low-density amorphous InGaZnO$_4$ (5.53 g/cm³) with one O atom replaced by F (parent site O, CN = 3: Ga (1.85 Å), Zn (1.87 Å), Zn (1.97 Å)) was studied in HSE06 (relaxed in HSE06) (remark: a learned potential made the glass; not checked against measurements; one site in one model; includes a lasting rearrangement of the glass; the glass itself moved as HSE06 relaxed it), where its charge-state transition level (1+/1−) under the CBM equals -0.84 eV. F on O's site in amorphous In-Ga-Zn oxide (In:Ga:Zn = 2:1:3) (at an O site originally bonded to Zn at 1.98 Å, Zn at 2.08 Å, In at 2.17 Å, In at 2.22 Å) was studied in DD-PBE0 (remark: a learned potential made the glass; not checked against measurements; one site in one model), where its charge-state transition level (1+/1−) under the CBM equals -0.86 eV. interstitial molecular O$_2$ in amorphous indium zinc oxide (In:Zn = 1:5) (at a site beside a void where it rests at charge 0 as a triplet O2 molecule, with O bonded to Zn at 2.27 Å, and O bonded to Zn at 2.34 Å, Zn at 2.50 Å) was studied in HISS (remark: a learned potential made the glass; not checked against measurements, and a related check on crystals missed; one site in one model), where its charge-state transition level (0/2−) under the CBM equals 1.27 eV, its charge-state transition level (0/1−) under the CBM equals 1.83 eV and its charge-state transition level (1−/2−) under the CBM equals 0.71 eV. Within HSE06, the self-trapped-hole peroxide state (q = +2) in a-In-Ga-Zn-O with In:Ga:Zn = 5:1:3 (location: within a few Å of O (VBM site), original bonds: Zn 1.90 Å, Zn 1.94 Å, Zn 1.95 Å, In 2.64 Å) (remark: a learned potential made the glass; not checked against measurements, and a related check on crystals missed; one site in one model) is found to have a charge-state transition level (2+/0) under the CBM of 1.09 eV and a charge-state transition level (2+/0) referenced to the VBM of 1.05 eV. an interstitial O2 molecule in amorphous In-Ga-Zn oxide (In:Ga:Zn = 1:1:2) (at a site beside a void where it rests at charge 0 as a triplet O2 molecule, with O bonded to no metal, and O bonded to no metal) was studied in HSE06 (relaxed in HSE06) (remark: a learned potential made the glass; not checked against measurements, and a related check on crystals missed; one site in one model; includes a lasting rearrangement of the glass), where its charge-state transition level (0/2−) under the CBM equals 0.97 eV, its charge-state transition level (0/1−) under the CBM equals 0.81 eV and its charge-state transition level (1−/2−) under the CBM equals 1.12 eV. fluorine substituting for oxygen in amorphous Ga$_2$O$_3$ (O site originally coordinated by three Ga atoms at 1.86, 1.86 and 1.89 Å) was studied in HSE06 (relaxed in HSE06) (remark: a learned potential made the glass; not checked against measurements; one site in one model; may include the glass's own relaxation), where its charge-state transition level (1+/1−) under the CBM equals 0.07 eV. a substitutional nitrogen impurity (N_O) in an amorphous oxide of In and Zn in the atomic ratio 5:1 (in place of an O atom that had two Zn neighbors at 1.87 and 1.91 Å and one In neighbor at 2.03 Å) was studied in HISS (remark: a learned potential made the glass; not checked against measurements, and a related check on crystals missed; one site in one model), where its charge-state transition level (1+/1−) under the CBM equals 0.48 eV and its charge-state transition level (1+/1−) referenced to the VBM equals 2.45 eV. Within DD-PBE0, a substitutional fluorine impurity (F_O) in amorphous In-Ga-Zn-O of composition In:Ga:Zn = 2:1:1 (O site originally coordinated by Zn (1.97 Å) and three In (2.16, 2.18 and 2.26 Å)) (remark: a learned potential made the glass; not checked against measurements; one site in one model) is found to have a charge-state transition level (1+/1−) under the CBM of -0.40 eV. interstitial O in amorphous In2O3 (at a site where it rests at charge 0 as a peroxide ion, with O bonded to In at 2.22 Å, In at 2.28 Å, In at 2.34 Å, and O bonded to In at 2.15 Å, In at 2.51 Å) was studied in HSE06 (relaxed in HSE06) (remark: a learned potential made the glass; not checked against measurements, and a related check on crystals missed; one site in one model), where its charge-state transition level (0/1−) under the CBM equals 0.21 eV, its charge-state transition level (1−/2−) under the CBM equals 0.70 eV, its charge-state transition level (0/2−) referenced to the VBM equals 1.61 eV, its charge-state transition level (0/1−) referenced to the VBM equals 1.85 eV and its charge-state transition level (1−/2−) referenced to the VBM equals 1.36 eV. a substitutional nitrogen impurity (N_O) in an amorphous oxide of In and Zn in the atomic ratio 2:1 (O site originally coordinated by three In atoms at 2.09, 2.09 and 2.12 Å) was studied in HSE06 (relaxed in HSE06) (remark: a learned potential made the glass; not checked against measurements, and a related check on crystals missed; one site in one model; includes a lasting rearrangement of the glass), where its charge-state transition level (0/1−) under the CBM equals 0.14 eV, its charge-state transition level (1+/1−) referenced to the VBM equals 1.91 eV and its charge-state transition level (0/1−) referenced to the VBM equals 1.76 eV. Within HSE06, the peroxide state of self-trapped holes (charge +2) in amorphous In-Ga oxide with cation ratio In:Ga = 1:5 (on atoms within a few Å of an O site at the top of the valence band, originally bonded to Ga at 1.77 Å, Ga at 1.79 Å) (remark: a learned potential made the glass; not checked against measurements, and a related check on crystals missed; one site in one model) is found to have a charge-state transition level (2+/0) under the CBM of 2.19 eV and a charge-state transition level (2+/0) referenced to the VBM of 0.96 eV. interstitial molecular O$_2$ in amorphous gallium zinc oxide (Ga:Zn = 1:1) (site bordering a void, molecular O$_2$ with S = 1 for q = 0, O–Zn bond length 2.46 Å, other O without metal bonds) was studied in HSE06 (remark: a learned potential made the glass; not checked against measurements, and a related check on crystals missed; one site in one model), where its charge-state transition level (0/2−) under the CBM equals 0.81 eV, its charge-state transition level (0/1−) under the CBM equals 0.66 eV and its charge-state transition level (1−/2−) under the CBM equals 0.96 eV.